Formula & Case & Functional & Remark & Elastic constant C44 [GPa] & Elastic constant C55 [GPa] & Elastic constant C66 [GPa] \\
\hline
Y/F co-substituted polar orthorhombic HfO2, Y at 6.25% of the cation sublattice and F at 3.12% of the anion sublattice & cell and ions relaxed to zero stress, single Hf30Y2O62F2 SQS cell, single-domain state, 1 along the long axis, 3 along P measured from the fluorite phase & r2SCAN+rVV10 & not checked against measurements & 95 & 94 & 133 \\
polar orthorhombic (Pca21) HfO2 with Nb on 3.12% of the cation sites and N on 1.56% of the anion sites & stress-free, one quasi-random Hf31NbO63N cell, single domain, axis 1 the long one and 3 along the polarization as counted from fluorite & DFT-r2SCAN & not checked against measurements & 97 & 92 & 135 \\
Pca2₁ HfO2 with 6.25% Y on cation sites, compensated by vacancies on 1.56% of O sites & (111) thin film under 0% epitaxial strain, equal biaxial, one Hf30Y2O63 SQS supercell, single-domain, Cartesian 1 along the longest lattice vector of the polar cell, 3 along +P with fluorite as the zero of polarization & DFT-r2SCAN & not checked against measurements & 90 & 81 & 121 \\
polar orthorhombic HfO2 whose cation sites are 6.25% Y and 6.25% Sc, with 3.12% of the O sites vacant to compensate & cell and ions relaxed to zero stress, single Hf28Y2Sc2O62 SQS cell, single-domain state, 1 along the long axis, 3 along P measured from the fluorite phase & DFT-r2SCAN & not checked against measurements & 82 & 74 & 109 \\
Pca2₁ Hf0.5Zr0.5O2 with 6.25% Sr on cation sites, compensated by vacancies on 3.12% of O sites & (001) thin film under 0% epitaxial strain, equal biaxial, one Hf15Zr15Sr2O62 SQS supercell, single-domain, Cartesian 1 along the longest lattice vector of the polar cell, 3 along +P with fluorite as the zero of polarization & r2SCAN+rVV10 & not checked against measurements & 87 & 78 & 105 \\
HfO2 (Pca2₁) doped with Sn at 6.25% of the cation sublattice & (001) thin film under -2% epitaxial strain, equal biaxial, one Hf30Sn2O64 SQS supercell, single-domain, Cartesian 1 along the longest lattice vector of the polar cell, 3 along +P with fluorite as the zero of polarization & DFT (LDA) & not checked against measurements & 100 & 109 & 159 \\
HfO2 (Pca2₁) doped with Si at 6.25% of the cation sublattice & (111) thin film under +2% epitaxial strain, equal biaxial, one Hf30Si2O64 SQS supercell, single-domain, Cartesian 1 along the longest lattice vector of the polar cell, 3 along +P with fluorite as the zero of polarization & DFT-PBEsol & not checked against measurements; the polar phase is strongly distorted & 75 & -20 & 79 \\
polar orthorhombic (Pca21) Hf0.5Zr0.5O2 with Ga on 6.25% of the cation sites and compensating vacancies on 1.56% of the O sites & (001) film at +2% biaxial strain, one quasi-random Hf15Zr15Ga2O63 cell, single domain, axis 1 the long one and 3 along the polarization as counted from fluorite & DFT-r2SCAN & not checked against measurements & 73 & 30 & 75 \\
Pca2₁ ZrO2 with 6.25% La on cation sites, compensated by vacancies on 1.56% of O sites & (111) thin film under +2% epitaxial strain, equal biaxial, one Zr30La2O63 SQS supercell, single-domain, Cartesian 1 along the longest lattice vector of the polar cell, 3 along +P with fluorite as the zero of polarization & DFT (LDA) & not checked against measurements & 74 & 63 & 91 \\
polar orthorhombic HfO2 whose cation sites are 12.5% Gd and 6.25% Ti, with 3.12% of the O sites vacant to compensate & cell and ions relaxed to zero stress, single Hf26Gd4Ti2O62 SQS cell, single-domain state, 1 along the long axis, 3 along P measured from the fluorite phase & DFT (LDA) & not checked against measurements; the polar phase is strongly distorted & 79 & 71 & 93 \\
ZrO2 (Pca2₁) doped with Ce at 3.12% of the cation sublattice & cell and ions relaxed to zero stress, single Zr31CeO64 SQS cell, single-domain state, 1 along the long axis, 3 along P measured from the fluorite phase & DFT-HSE06 & not checked against measurements & 88 & 80 & 119 \\
Pca2₁ ZrO2 with Ca on 3.12% and Ta on 6.25% of the cation sites & cell and ions relaxed to zero stress, single Zr29Ta2CaO64 SQS cell, single-domain state, 1 along the long axis, 3 along P measured from the fluorite phase & DFT-r2SCAN & not checked against measurements & 84 & 81 & 119 \\
HfO2 (Pca2₁) doped with Ce at 6.25% of the cation sublattice & (111) thin film under -1% epitaxial strain, equal biaxial, one Hf30Ce2O64 SQS supercell, single-domain, Cartesian 1 along the longest lattice vector of the polar cell, 3 along +P with fluorite as the zero of polarization & DFT (LDA) & not checked against measurements & 94 & 100 & 140 \\
polar orthorhombic (Pca2_1) Hf0.5Zr0.5O2, Y on 6.25% of cation sites, compensating O vacancies on 1.56% of O sites, uncompensated O vacancies on 1.56% of O sites & cell and ions relaxed to zero stress, single Hf15Zr15Y2O62 SQS cell, single-domain state, 1 along the long axis, 3 along P measured from the fluorite phase & DFT-r2SCAN & not checked against measurements & 83 & 75 & 112 \\
Pca2₁ HfO2 with 3.12% Mg on cation sites, compensated by vacancies on 1.56% of O sites & (001) thin film under +1% epitaxial strain, equal biaxial, one Hf31MgO63 SQS supercell, single-domain, Cartesian 1 along the longest lattice vector of the polar cell, 3 along +P with fluorite as the zero of polarization & DFT-r2SCAN & not checked against measurements & 87 & 74 & 114 \\
Hf0.5Zr0.5O2 (Pca2₁) doped with Ti at 18.8% of the cation sublattice & cell and ions relaxed to zero stress, single Hf13Zr13Ti6O64 SQS cell, single-domain state, 1 along the long axis, 3 along P measured from the fluorite phase & r2SCAN+rVV10 & not checked against measurements & 81 & 63 & 116 \\
Pca2₁ HfO2 with Y on 6.25% and Ta on 6.25% of the cation sites & (001) thin film under -2% epitaxial strain, equal biaxial, one Hf28Y2Ta2O64 SQS supercell, single-domain, Cartesian 1 along the longest lattice vector of the polar cell, 3 along +P with fluorite as the zero of polarization & DFT-PBEsol & not checked against measurements & 91 & 100 & 147 \\
polar orthorhombic (Pca21) ZrO2 with Al on 6.25% of the cation sites, Y on 6.25% of the cation sites and compensating vacancies on 3.12% of the O sites & stress-free, one quasi-random Zr28Al2Y2O62 cell, single domain, axis 1 the long one and 3 along the polarization as counted from fluorite & DFT-PBEsol & not checked against measurements; a more distorted form of the stress-free polar phase is lower & 69 & 52 & 94 \\
Pca2₁ ZrO2 with 6.25% B on cation sites, compensated by vacancies on 1.56% of O sites & cell and ions relaxed to zero stress, single Zr30B2O63 SQS cell, single-domain state, 1 along the long axis, 3 along P measured from the fluorite phase & DFT-PBEsol & not checked against measurements & 67 & 72 & 102 \\
polar orthorhombic (Pca21) HfO2 with Y on 18.8% of the cation sites and compensating vacancies on 4.69% of the O sites & stress-free, one quasi-random Hf26Y6O61 cell, single domain, axis 1 the long one and 3 along the polarization as counted from fluorite & DFT-PBEsol & not checked against measurements; the polar phase is strongly distorted & 70 & 57 & 80 \\
Pca2₁ HfO2 with Lu on 6.25% and Ta on 6.25% of the cation sites & cell and ions relaxed to zero stress, single Hf28Lu2Ta2O64 SQS cell, single-domain state, 1 along the long axis, 3 along P measured from the fluorite phase & r2SCAN+rVV10 & not checked against measurements & 97 & 97 & 139 \\
Pca2₁ HfO2 with Y on 3.12% and Ta on 3.12% of the cation sites & cell and ions relaxed to zero stress, single Hf30YTaO64 SQS cell, single-domain state, 1 along the long axis, 3 along P measured from the fluorite phase & DFT-PBEsol & not checked against measurements & 90 & 91 & 132 \\
polar orthorhombic (Pca21) ZrO2 & (011) film, +1% biaxial strain, single domain, axis 1 = long axis, axis 3 ∥ P (fluorite reference) & r2SCAN+rVV10 & not checked against measurements & 87 & 82 & 120 \\
Pca2₁ ZrO2 with 3.12% Ba on cation sites, compensated by vacancies on 1.56% of O sites & (111) thin film under +1% epitaxial strain, equal biaxial, one Zr31BaO63 SQS supercell, single-domain, Cartesian 1 along the longest lattice vector of the polar cell, 3 along +P with fluorite as the zero of polarization & DFT-PBEsol & not checked against measurements & 76 & 71 & 101 \\
Pca2₁ ZrO2 with 6.25% K on cation sites, compensated by vacancies on 4.69% of O sites & cell and ions relaxed to zero stress, single Zr30K2O61 SQS cell, single-domain state, 1 along the long axis, 3 along P measured from the fluorite phase & DFT-r2SCAN & not checked against measurements; a more distorted form of the stress-free polar phase is lower & 75 & 70 & 94 \\
polar orthorhombic (Pca21) Hf0.75Zr0.25O2 with Ga on 6.25% of the cation sites and compensating vacancies on 1.56% of the O sites & stress-free, one quasi-random Hf23Zr7Ga2O63 cell, single domain, axis 1 the long one and 3 along the polarization as counted from fluorite & DFT (LDA) & not checked against measurements & 78 & 76 & 115 \\
Pca2₁ Hf0.5Zr0.5O2 with 6.25% Zn on cation sites, compensated by vacancies on 3.12% of O sites & cell and ions relaxed to zero stress, single Hf15Zr15Zn2O62 SQS cell, single-domain state, 1 along the long axis, 3 along P measured from the fluorite phase & DFT-HSE06 & not checked against measurements & 77 & 71 & 99 \\
Pca2₁ HfO2 with La on 6.25% and Ta on 6.25% of the cation sites & cell and ions relaxed to zero stress, single Hf28La2Ta2O64 SQS cell, single-domain state, 1 along the long axis, 3 along P measured from the fluorite phase & DFT-HSE06 & not checked against measurements & 93 & 81 & 123 \\
polar orthorhombic (Pca2_1) ZrO2, La on 6.25% of cation sites, compensating O vacancies on 1.56% of O sites, uncompensated O vacancies on 3.12% of O sites & cell and ions relaxed to zero stress, single Zr30La2O61 SQS cell, single-domain state, 1 along the long axis, 3 along P measured from the fluorite phase & r2SCAN+rVV10 & not checked against measurements; the gap is narrow, which makes responses unsure & 82 & 76 & 106 \\
polar orthorhombic (Pca21) HfO2 & (011) film, +1% biaxial strain, single domain, axis 1 = long axis, axis 3 ∥ P (fluorite reference) & DFT-PBEsol & not checked against measurements & 90 & 85 & 128 \\
polar orthorhombic Hf0.5Zr0.5O2 whose cation sites are 6.25% Al and 3.12% Si, with 1.56% of the O sites vacant to compensate & cell and ions relaxed to zero stress, single Zr15Hf14Al2SiO63 SQS cell, single-domain state, 1 along the long axis, 3 along P measured from the fluorite phase & DFT-HSE06 & not checked against measurements; the polar phase is strongly distorted & 77 & 25 & 80 \\
Pca2₁ ZrO2 with Y on 3.12% and Ta on 3.12% of the cation sites & cell and ions relaxed to zero stress, single Zr30YTaO64 SQS cell, single-domain state, 1 along the long axis, 3 along P measured from the fluorite phase & DFT-r2SCAN & not checked against measurements & 85 & 82 & 119 \\